Simulation summary

Within ωB97X-D3(BJ), the transition state of the gas-phase protolysis BBr(OH)2 + H2O → B(OH)3 + HBr (singlet path) is found to have a breaking B–Br bond length of 2.55 angstrom, a Mayer bond order of the breaking B–Br bond of 0.49, a breaking H–O bond length of 1.05 angstrom, a Mayer bond order of the breaking H–O bond of 0.70, an incipient B–O bond distance of 1.54 angstrom and a Mayer bond order of the forming B-O bond of 0.85.